According to r2SCAN+rVV10, La8As3P3N (space group No. 166) has a μ0M of 0.035 T and a P(EF) of 11 %.
At the r²SCAN level, CaZr5N6 (space group No. 12) shows an elastic stiffness constant C11 of 448 GPa, an elastic stiffness constant C12 of 119 GPa, an elastic stiffness constant C13 of 137 GPa, an elastic stiffness constant C22 of 457 GPa, an elastic stiffness constant C23 of 140 GPa and an elastic stiffness constant C33 of 430 GPa.